Simulation summary

Crystal  Symmetry  Case  Functional  Remark  Result
La3MnGaS7  P63  neutral interstitial O atom (O_i), cell size N_atoms = 24  r²SCAN+rVV10  not the ground state  total spin magnetic moment of the cell 10 Bohr magnetons; maximum local spin moment 4.391 Bohr magnetons
CsCl2  I4/mmm  neutral Cl vacancy (6-fold site), 30-atom cell  DFT (PBEsol)  -  total spin magnetic moment of the cell 1 Bohr magnetons; maximum local spin moment 0.508 Bohr magnetons
YBiO2I2  -  substitutional Se on the I site (Se_I) (next to 1 Bi, 4 I, 4 O and 4 Y) in a sheet, substitution level 1/8  r²SCAN+D3(BJ)  -  total spin magnetic moment of the cell 1 Bohr magnetons; maximum local spin moment 0.704 Bohr magnetons
Rb2AuBi  Cmcm  Mn substituting for Au, 1 in 8  DFT (PBEsol)  -  total spin magnetic moment of the cell 4 Bohr magnetons; maximum local spin moment 3.920 Bohr magnetons
SrIn2O4  Fd-3m  substitutional N on the O site (N_O), substitution level 1/16  DFT (PBEsol)  -  total spin magnetic moment of the cell 1 Bohr magnetons; maximum local spin moment 0.667 Bohr magnetons
CdZn7S6Se2  Cm  substitutional Sb on the S site (Sb_S) (site 1 of 6), substitution level 1/12  DFT (PBEsol)  doubtful  total spin magnetic moment of the cell 0.333 Bohr magnetons; maximum local spin moment 0.080 Bohr magnetons
Na2SrSnCl6  R3  neutral Sr on the Na site (Sr_Na) (site 1 of 2), cell size N_atoms = 30  OFR2  -  total spin magnetic moment of the cell 1 Bohr magnetons; maximum local spin moment 0.372 Bohr magnetons
anatase (TiO2)  -  substitutional P on the Ti site (P_Ti), substitution level 1/10  r2SCAN meta-GGA  doubtful  total spin magnetic moment of the cell 0.181 Bohr magnetons; maximum local spin moment 0.041 Bohr magnetons
orthorhombic CuGeO3  -  substitutional As on the O site (As_O) (3-fold site), substitution level 1/18  r²SCAN+D3(BJ)  not the ground state; doubtful: the moment doesn't fit the electron count, so bands are partly filled on this k-mesh  total spin magnetic moment of the cell 4.517 Bohr magnetons; maximum local spin moment 0.717 Bohr magnetons
Mg3MoO6  R-3  neutral interstitial H atom (H_i), cell size N_atoms = 40  vdW-DF  -  total spin magnetic moment of the cell 1 Bohr magnetons; maximum local spin moment 0.616 Bohr magnetons
TlSn2Br5  Fmmm  substitutional In on the Sn site (In_Sn), substitution level 1/8  DFT (PBEsol)  doubtful: the moment doesn't fit the electron count, so bands are partly filled on this k-mesh  total spin magnetic moment of the cell 0.500 Bohr magnetons; maximum local spin moment 0.157 Bohr magnetons
BaZrSiO5  C2/c  neutral Ba on the Zr site (Ba_Zr), cell size N_atoms = 32  r2SCAN meta-GGA  -  total spin magnetic moment of the cell 2 Bohr magnetons; maximum local spin moment 0.561 Bohr magnetons
Al6NP4As  Pm  neutral missing Al atom (v_Al) (site 4 of 6), cell size N_atoms = 48  PBEsol+D3(BJ)  doubtful: the moment doesn't fit the electron count, so bands are partly filled on this k-mesh  total spin magnetic moment of the cell 1.216 Bohr magnetons; maximum local spin moment 0.171 Bohr magnetons
hexagonal MoSi2  -  substitutional Fe on the Mo site (Fe_Mo), substitution level 1/9  r2SCAN meta-GGA  -  total spin magnetic moment of the cell 2 Bohr magnetons; maximum local spin moment 2.051 Bohr magnetons
InGaSSe  -  Mg substituting for Ga in a sheet, 1 in 9  DFT (PBEsol)  -  total spin magnetic moment of the cell 1 Bohr magnetons; maximum local spin moment 0.146 Bohr magnetons
monoclinic AlNbO4  C2/m  Rh substituting for Nb, 1 in 6  r²SCAN+D3(BJ)-ATM  -  total spin magnetic moment of the cell 2 Bohr magnetons; maximum local spin moment 0.830 Bohr magnetons
Ba4BiI5  Immm  neutral missing I atom (v_I) (6-fold site), cell size N_atoms = 30  DFT (PBEsol)  -  total spin magnetic moment of the cell 0.972 Bohr magnetons; maximum local spin moment 0.068 Bohr magnetons
SrWO4  C2/c  substitutional Si on the W site (Si_W), substitution level 1/4  MS-B86bl  -  total spin magnetic moment of the cell 2 Bohr magnetons; maximum local spin moment 0.474 Bohr magnetons
Mg2CdZn2O5  Imm2  substitutional Cu on the Zn site (Cu_Zn) (site 1 of 2), substitution level 1/10  r2SCAN meta-GGA  -  total spin magnetic moment of the cell 1 Bohr magnetons; maximum local spin moment 0.673 Bohr magnetons
Ag3MnP2O8  P-1  neutral missing O atom (v_O) (site 1 of 4), cell size N_atoms = 42  r2SCAN meta-GGA  -  total spin magnetic moment of the cell 12 Bohr magnetons; maximum local spin moment 3.757 Bohr magnetons
wadsleyite (Mg2SiO4)  Imma  substitutional As on the Si site (As_Si), substitution level 1/4  DFT (PBEsol)  -  total spin magnetic moment of the cell 0.999 Bohr magnetons; maximum local spin moment 0.226 Bohr magnetons
HfZr2S4Se2  P-3m1  neutral Se vacancy, 63-atom cell  r²SCAN+D3(BJ)  doubtful  total spin magnetic moment of the cell 1.953 Bohr magnetons
ScAl4N5  Cm  O substituting for N (site 4 of 5), 1 in 15  mTASK  -  total spin magnetic moment of the cell 1 Bohr magnetons; maximum local spin moment 0.284 Bohr magnetons
matlockite-type BaFCl  -  neutral interstitial Ba (Ba_i), cell size N_atoms = 24  DFT-LDA  doubtful: a missing or small moment may come from starting with too little spin, or none  total spin magnetic moment of the cell 0.000 Bohr magnetons; maximum local spin moment 0.000 Bohr magnetons